Simulation summary

When an O vacancy near the interface of amorphous Al2O3 on single-layer WSe2 (3-coordinated site (all Al) in amorphous Al2O3, 4.8 Å away from interface 1) is calculated with r²SCAN+rVV10 (remark: one site in one model; a metastable level in HSE06; the same calculation in HSE06 missed its lab check), the Et − EV (+1/0, ML WSe2) is 0.34 eV.
We ran TASK on a W vacancy near the amorphous HfO2/monolayer WSe2 interface (monolayer WSe2 side of interface 2, 3.2 Å in, site with 6 Se neighbours) (remark: one site in one model; the carrier is trapped on other atoms nearby; the same calculation in HSE06 missed its lab check) and found that its Et − EV (0/-1, ML WSe2) is 0.27 eV.